First-principles data

## Si: silicon with 4 H added, structure 8cc986
PBEsol results
ΔE vs. initial structure: -0.36 eV

## HfO2: monoclinic HfO2 with 1 Si and 2 H added, and 1 Hf and 1 O removed, in charge state −2, structure bccb1b
PBEsol results
ΔE vs. initial structure: -2.07 eV